Calculated properties

Calculations on Al₂ScYO₆ (space group Imm2) with DFT (r2SCAN) yield a mean distance from Sc to its 5 nearest neighbours of 2.157 Å.